Calculated properties

We ran r2SCAN on Pt$_{2}$IrTeSe$_{5}$ [P2/m] and found that its formation energy is -0.4 eV/atom.

We ran r2SCAN on ZnBe7O8 [P-4m2] and found that its formation energy is -2.8 eV/atom.

We ran r2SCAN on Cs$_{4}$MgZn$_{5}$Te$_{8}$ [P$\bar{4}$2m] and found that its formation energy is -0.9 eV/atom.

We ran r2SCAN on KBaTiNbO6 [R3m] and found that its formation energy is -3.1 eV/atom.

We ran HSE06+D3 on SnGe$_{2}$N$_{4}$ [R$\bar{3}$m] and found that its formation energy is -0.1 eV/atom.

When Ta2W3Si10 [C2/m] is calculated with r2SCAN, the formation energy is -0.3 eV/atom.

We ran HSEsol on α-GeTe [R3m] and found that its formation energy is -0.1 eV/atom. In the lab, it shows a formation enthalpy of -7.8 kcal/mol (298 K).

We ran r2SCAN+U on K$_{4}$CaCu$_{2}$O$_{4}$ [P4$_{1}$2$_{1}$2] and found that its formation energy is -1.5 eV/atom.

We ran r2SCAN on liberite (lithium beryllium silicate) and found that its formation energy is -2.8 eV/atom.

When Cs$_{2}$PbGe [P$\bar{4}$2c] is calculated with r2SCAN, the formation energy is -0.4 eV/atom.

We ran r2SCAN on TaW3 [Fm-3m] and found that its formation energy is -0.1 eV/atom.

When RbBiS$_{2}$ [R$\bar{3}$m] is calculated with r2SCAN, the formation energy is -0.9 eV/atom.

When Mg$_{3}$Zr$_{9}$C$_{2}$N$_{10}$ [P$\bar{3}$m1] is calculated with r2SCAN, the formation energy is -1.7 eV/atom.

We ran r2SCAN on K5Na2Mg7H8F13 [P-4m2] and found that its formation energy is -2.3 eV/atom.

We ran r2SCAN on Pr$_{2}$ReC$_{2}$ [Pnma] and found that its formation energy is -0.4 eV/atom.

When D019 WIr$_{3}$ [P6$_{3}$/mmc] is calculated with r2SCAN, the formation energy is -0.4 eV/atom.

We ran r2SCAN+D4 on AlSiSe [R$\bar{3}$m] and found that its formation energy is -0.6 eV/atom.

When monoclinic tungstic oxide [P2$_{1}$/c] is calculated with r2SCAN+U, the formation energy is -2.2 eV/atom. Experimentally, it has a formation enthalpy of -836.8 kJ/mol (298 K, summed from stepwise oxidation enthalpies).

When ReAl [Pm-3m] is calculated with r2SCAN, the formation energy is 0.0 eV/atom.

When NiTa2O6 [Pbcn] is calculated with r2SCAN+U, the formation energy is -2.8 eV/atom.

When gamma-germanium monoselenide is calculated with r2SCAN+rVV10, the formation energy is -0.2 eV/atom. In the lab, GeSe (Pnma) shows a formation enthalpy of -50.3 kJ/mol (298.15 K, fluorine combustion calorimetry).

When Na$_{14}$Cu$_{7}$Ti$_{5}$Sn$_{2}$O$_{28}$ [C2/m] is calculated with r2SCAN+U, the formation energy is -2.0 eV/atom.

When In2Se [P-3m1] is calculated with r2SCAN+rVV10, the formation energy is -0.4 eV/atom.

When Na$_{2}$GeICl$_{3}$ [Imm2] is calculated with r2SCAN+rVV10, the formation energy is -1.4 eV/atom.

When AgSi$_{2}$As$_{3}$ [Cc] is calculated with r2SCAN, the formation energy is 0.0 eV/atom.

When Mg$_{2}$AlTi$_{9}$N$_{12}$ [R3m] is calculated with r2SCAN, the formation energy is -1.8 eV/atom.

When In5Mo2S4 [R-3m] is calculated with r2SCAN, the formation energy is -0.5 eV/atom.

When La$_{8}$LuSc$_{5}$Al$_{2}$O$_{24}$ [P$\bar{1}$] is calculated with r2SCAN, the formation energy is -3.7 eV/atom.

When CaDyLuTa$_{2}$WN$_{6}$ [C222$_{1}$] is calculated with r2SCAN, the formation energy is -1.5 eV/atom.

We ran r2SCAN+U on Bi$_{2}$CuFeO$_{6}$ [R3] and found that its formation energy is -1.2 eV/atom.

When Ca$_{2}$TcC$_{2}$ [Pnma] is calculated with PBEsol, the formation energy is 0.0 eV/atom.

When Sc$_{2}$B$_{2}$N [R$\bar{3}$m] is calculated with r2SCAN, the formation energy is -1.4 eV/atom.